DFT results

## Fm-3m HfC(100) on R-3c Ga2O3(01-12)
r2SCAN+rVV10 with HSE06 band edges results
remark: this method failed a lab check: a barrier's change between two metals on one substrate
n-type SBH: 1.00 eV
p-type SBH: 3.64 eV